Task: estimate the r²SCAN result for MgZr₂Ta (space group Pmmm).
Answer: mean Bader basin volume (Mg) 11.2 Å³, mean Bader basin volume (Zr) 22.5 Å³ and mean Bader basin volume (Ta) 28.1 Å³

Q: What does r2SCAN+rVV10 give for BaCmAgPo₃ (space group Cmcm)?
A: The mean Bader basin volume (Ba) is 29.3 Å³, the mean Bader basin volume (Cm) is 22.9 Å³, the mean Bader basin volume (Ag) is 23.7 Å³ and the mean Bader basin volume (Po) is 44.3 Å³.

Q: What does r2SCAN+U give for Bi₂FeInO₆ (space group R3)?
A: The mean Bader basin volume (Bi) is 18.5 Å³, the mean Bader basin volume (Fe) is 8.0 Å³, the mean Bader basin volume (In) is 11.7 Å³ and the mean Bader basin volume (O) is 13.1 Å³.

Task: estimate the r²SCAN result for Cu₃PSe₂S₂ (space group Pmn2₁).
Answer: mean Bader basin volume (Cu) 14.1 Å³, mean Bader basin volume (P) 14.0 Å³, mean Bader basin volume (Se) 24.8 Å³ and mean Bader basin volume (S) 21.9 Å³

Task: estimate the r2SCAN+rVV10 result for Ba4BiS2 (space group Cmcm).
Answer: mean Bader basin volume (Ba) 32.3 Å³, mean Bader basin volume (Bi) 62.6 Å³ and mean Bader basin volume (S) 38.1 Å³

Task: estimate the r²SCAN result for SnO2 (space group Pnma).
Answer: mean Bader basin volume (Sn) 10.3 Å³ and mean Bader basin volume (O) 15.0 Å³

Q: What does r2SCAN+U give for manganese trifluoride (space group P4/m)?
A: The mean Bader basin volume (Mn) is 7.5 Å³ and the mean Bader basin volume (F) is 15.0 Å³.

Task: estimate the r2SCAN+rVV10 result for Cs₃Sc₂CrSe₆ (space group C2/m).
Answer: mean Bader basin volume (Cs) 33.9 Å³, mean Bader basin volume (Sc) 11.0 Å³, mean Bader basin volume (Cr) 11.4 Å³ and mean Bader basin volume (Se) 33.1 Å³

Q: What does r²SCAN give for LuPd₂Si (space group Pnma)?
A: The mean Bader basin volume (Lu) is 14.2 Å³, the mean Bader basin volume (Pd) is 19.6 Å³ and the mean Bader basin volume (Si) is 14.1 Å³.

Q: What does r²SCAN give for Cr2Pd9Te (space group P4/mmm)?
A: The mean Bader basin volume (Cr) is 10.8 Å³, the mean Bader basin volume (Pd) is 16.0 Å³ and the mean Bader basin volume (Te) is 18.7 Å³.

Task: estimate the r2SCAN+rVV10 result for AuRhCl₄ (space group C2/c).
Answer: mean Bader basin volume (Au) 31.7 Å³, mean Bader basin volume (Rh) 13.2 Å³ and mean Bader basin volume (Cl) 26.4 Å³

Q: What does r²SCAN give for La4FeZn (space group C2/c)?
A: The mean Bader basin volume (La) is 30.4 Å³, the mean Bader basin volume (Fe) is 23.6 Å³ and the mean Bader basin volume (Zn) is 33.7 Å³.